clean a-HfO2 slab, surface O atom (bonded to 2 Hf, and to Hf of the adsorbate; 0.5 Å below the adsorbate-free surface's top heavy atom) beside reacted HfCl4 (split into Cl3Hf (on Hf and O) and Cl (on Hf)), adsorbate coverage of 0.84 per nm² / r2SCAN on r2SCAN+rVV10 geometries (remark: one small patch, and a learned potential made the glass; other products may be lower) / net Bader charge of the oxygen atom in the ground state: -1.28 e / Q_Bader of O (final state, incl. core-hole charge): -0.78 e
monoclinic zirconia in #14, Ta_Zr-H_i, charge 0, atom: O with 1 Ta at 1.96 Å and 2 Zr at 2.11 to 2.22 Å, 2.0 Å from the defect / r2SCAN / net Bader charge on O in the ground state: -1.26 e / change in O Bader charge relative to the perfect crystal: 0.04 e